DFT results

Within PBE, Pb2Cd3S4Se [Imm2, #44] is found to have a hole mass (harmonic mean over directions) of 0.965 m_e. Y2ScAlO6 [P-6m2, #187] was studied in MS2, where its hole mass (harmonic mean over directions) equals 1.430 m_e. Within r²SCAN+rVV10, Na3PaF8 [I4/mmm, #139] (+2.4% uniaxial strain along [001], other dimensions held) (remark: doubtful) is found to have a hole mass (harmonic mean over directions) of 2.884 m_e. Within PBEsol, InGa3Al2N6 [Cm, #8] (-1.5% biaxial strain in the (010) plane) (remark: doubtful) is found to have a hole mass (harmonic mean over directions) of 0.697 m_e.